Simulation summary

We ran r2SCAN+rVV10 on a (1 1 1)-oriented NaBi surface in P4/mmm, No. 123 and found that its E$_{surf}$ is 0.5 J m-2.
When a (10$\bar{1}$0)-oriented CaAlSi$_{4}$N$_{7}$ surface in P6$_{3}$mc, No. 186 is calculated with DFT-r2SCAN, the E$_{surf}$ is 2.4 J m-2.
When CaSn$_{2}$Se$_{4}$F$_{2}$ in R$\bar{3}$m, No. 166 is calculated with r2SCAN+rVV10, the atomic volume is 22 Å^3/atom.
When RuWO$_{5}$ in P$\bar{1}$, No. 2 is calculated with r2SCAN+rVV10, the net magnetization is 0.1 μB/atom.
We ran r2SCAN+U on SrCaFe(PO$_{4}$)$_{2}$ in P$\bar{1}$, No. 2 and found that its ΔH$_{f}$ is -2.9 eV/atom.
We ran DFT-HSE06 on NaLiS in P4/nmm and found that its theoretical smallest direct gap is 4.20 eV, its crystal density is 1.97 g/cm3 and its energy relative to competing phases is -8 meV/atom.
We ran DFT-r2SCAN on La$_{2}$HfO$_{4}$ in Cm, No. 8 and found that its atomic volume is 17 Å^3/atom.
We ran HSE06 with spin-orbit coupling on W$_{2}$O$_{5}$I$_{2}$ in C2/m, No. 12 and found that its Rashba character of the spin texture around the conduction band minimum in HSE06 is 0.00 %, its valley splitting at the valence band maximum (HSE06) is 0.000 meV and its difference between the minimum direct gap and the fundamental gap (HSE06+SOC) is 0.00 eV.
We ran r2SCAN+U on CuFeSc$_{2}$O$_{5}$ in P$\bar{6}$m2, No. 187 and found that its maximum local magnetic moment is 3.79 μ_B, its saturation magnetization is 0.00 T and its ferromagnetic stabilization energy relative to the lowest competing magnetic order is -236 meV per magnetic atom.
We ran DFT-r2SCAN on Mg$_{2}$Ta$_{9}$Be$_{36}$C$_{28}$ in P4/mmm, No. 123 and found that its B$_{0}$ is 224 GPa.
When CrVF$_{8}$ in P2, No. 3 is calculated with r2SCAN+U+rVV10, the atomic volume is 13 Å^3/atom.
When SrFe$_{4}$C$_{3}$ in P4/mmm, No. 123 is calculated with DFT-r2SCAN, the atomic volume is 12 Å^3/atom.
When Ba3Sn4Ge2 in C2/m is calculated with DFT-r2SCAN, the B$_{0}$ is 40 GPa.
When Th$_{3}$SiPON in R3m, No. 160 is calculated with DFT-r2SCAN, the ΔH$_{f}$ is -2.0 eV/atom.
We ran r2SCAN+rVV10 on CrSeS in C2/m and found that its net magnetization is 0.7 μB/atom.
When LaSc(BH4)6 in P-31c is calculated with r2SCANh, the theoretical E$_{gap}$ is 5.2 eV.